Computed values

Within derived from the RPA on a second structure type (on r2SCAN's orbitals), wurtzite LaN [P6$_3$mc, No. 186] is found to have an abs(ΔE$_{RPA}$) relative to the B1 phase of 57 meV per atom.
Within derived from the RPA on a second structure type (on r2SCAN's orbitals), hexagonal GaP is found to have an abs(ΔE$_{RPA}$) relative to the B1 phase of 485 meV per atom.
wurtzite GaAs [P63mc] was studied in derived from the RPA on a second structure type (on r2SCAN's orbitals), where its abs(ΔE$_{RPA}$) relative to the B1 phase equals 395 meV per atom.